[DD-RSH-CAM] Cu6Hg3As4S12 (R3), Co atom occupying an As lattice site, at (0.17, 0.12, 0.99) on the 9b Wyckoff position: acceptor ionization energy (1-/0) = 0.41 eV, (1-/0) charge transition level below the CBM = 1.10 eV